DFT results

amorphous InGaZnO4, O vacancy (charge +1; the missing O was bonded to 2 In and 1 Ga; nearest metals Ga at 1.9 Å, In at 2.1 Å, In at 3.0 Å, Ga at 3.7 Å and Ga at 3.7 Å) | r2SCAN meta-GGA (remark: not checked against measurements; a learned potential made the glass; it may ionize in a larger cell; this form is never the stable one in HSE06) | rms EPR linewidth ΔB_rms (whole pattern, In, Ga and H hyperfine structure): 106.7 mT | standard deviation of the full EPR spectrum due to In, Ga and H hyperfine splittings excluding the largest-contributing nucleus: 69.8 mT | spin participation ratio (as a fraction of a cell of about 170 atoms): 0.042